DFT results

crystal & space group & case & theory & result \\
\hline
D88 Si₃Zr₅ & - & zirconium-site iridium (8-fold site), 1 in 20 & HSE & density of states within about 0.4 eV of the Fermi level 0.398 states/eV per atom \\
MgLa2N2 & I4/mmm & - & DFT-LDA & density of states within about 0.4 eV of the Fermi level 0.325 states/eV per atom \\
rock-salt ScSe & Fm-3m & - & vdW-DF-cx & density of states within about 0.4 eV of the Fermi level 0.651 states/eV per atom \\
triclinic Ni₆Pt₅ & P1 & neutral antisite platinum on the nickel sublattice (site 5 of 6), 33-atom cell & HSE & density of states within about 0.4 eV of the Fermi level 0.312 states/eV per atom; spin polarisation near the Fermi level -28.11 %; net spin moment of the cell 23.1 μB; largest spin moment on one atom 1.264 μB \\
tetragonal Mo₆W & I4/mmm & molybdenum-site niobium (site 3 of 3), 8.33% Nb & r²SCAN & density of states within about 0.4 eV of the Fermi level 0.543 states/eV per atom \\
orthorhombic PdPtRhSn & Pmmm & neutral antisite platinum on the rhodium sublattice, 32-atom cell & r²SCAN & density of states within about 0.4 eV of the Fermi level 0.708 states/eV per atom \\
tetragonal CoSn₂ & I4/mcm & cobalt-site iridium, 1 in 8 & r²SCAN & density of states within about 0.4 eV of the Fermi level 0.468 states/eV per atom \\
hexagonal B₄CaV & P6/mmm & vanadium-site niobium, 1 in 4 & GGA-PBEsol & density of states within about 0.4 eV of the Fermi level 0.322 states/eV per atom \\
cubic AuCr₂Se₄ & Fd3̄m & selenium-site phosphorus, 12.5% P & GGA-PBEsol & density of states within about 0.4 eV of the Fermi level 0.452 states/eV per atom; spin polarisation near the Fermi level 52.52 %; net spin moment of the cell 9.885 μB; largest spin moment on one atom 2.714 μB \\
tetragonal NiPd₂Sc & P4/mmm & neutral antisite nickel on the scandium sublattice, 32-atom cell & GGA-PBEsol & density of states within about 0.4 eV of the Fermi level 0.962 states/eV per atom; spin polarisation near the Fermi level -29.60 %; net spin moment of the cell 4.785 μB; largest spin moment on one atom 0.875 μB \\
hexagonal AsRh₆Sn₃Sr & P6̄m2 & neutral vacancy on the tin sublattice, 33-atom cell & r²SCAN & density of states within about 0.4 eV of the Fermi level 0.541 states/eV per atom \\
tetragonal Al₂Sc₃Zn & P4/mmm & zinc-site lithium, 1 in 4 & rev-vdW-DF2 & density of states within about 0.4 eV of the Fermi level 0.628 states/eV per atom \\
hexagonal Hf₃N & P6₃22 & neutral vacancy on the nitrogen sublattice, 24-atom cell & HISS & density of states within about 0.4 eV of the Fermi level 0.333 states/eV per atom \\
cubic C₂Co₆GaMg & Fm3̄m & - & HSE & density of states within about 0.4 eV of the Fermi level 0.288 states/eV per atom; spin polarisation near the Fermi level -5.80 %; largest spin moment on one atom 1.324 μB \\
rhombohedral CoPt₃Se₆ & R3̄ & - & GGA-PBEsol & density of states within about 0.4 eV of the Fermi level 0.488 states/eV per atom; shear modulus (Hill average) 24.99 GPa; Young's modulus (Hill average) 66.03 GPa; elastic constant C11 144.4 GPa; elastic constant C12 67.04 GPa; elastic constant C13 44.75 GPa \\
rhombohedral Ga₃Rh₄Sc & R3̄m & - & r2SCAN+SOC & density of states within about 0.4 eV of the Fermi level 0.314 states/eV per atom \\
trigonal Ag₃Ba₂In₆ & P31m & neutral antisite indium on the barium sublattice, 33-atom cell & r²SCAN & density of states within about 0.4 eV of the Fermi level 0.463 states/eV per atom \\
Sn5Te6 & C2/m & Se substituting for Te (site 1 of 3), 1 in 18 & r2SCAN+rVV10 & density of states within about 0.4 eV of the Fermi level 0.473 states/eV per atom \\
triclinic As₄HfPd₄Zr₂ & P1 & - & HSE & density of states within about 0.4 eV of the Fermi level 0.123 states/eV per atom \\
orthorhombic CuIn₂Ni₅ & Amm2 & - & r²SCAN & density of states within about 0.4 eV of the Fermi level 0.911 states/eV per atom; energy of mixing from Cu3In and Ni3In in the P63/mmc structure -10.50 meV/atom \\
monoclinic BiS₂Sc₄ & P2₁/m & - & r²SCAN & density of states within about 0.4 eV of the Fermi level 0.544 states/eV per atom \\
tetragonal Al₂Si₃U₃ & I4cm & - & GGA-PBEsol & density of states within about 0.4 eV of the Fermi level 1.775 states/eV per atom; spin polarisation near the Fermi level 15.46 %; largest spin moment on one atom 1.302 μB \\
tetragonal AsP₅Sr₈ & I4̄ & strontium-site calcium (site 1 of 2), 12.5% Ca & HSE & density of states within about 0.4 eV of the Fermi level 0.705 states/eV per atom \\
Sc5MoN6 & C2/m & P substituting for N (site 2 of 2), 1 in 18 & r2SCAN+D3(BJ)-ATM & density of states within about 0.4 eV of the Fermi level 0.374 states/eV per atom \\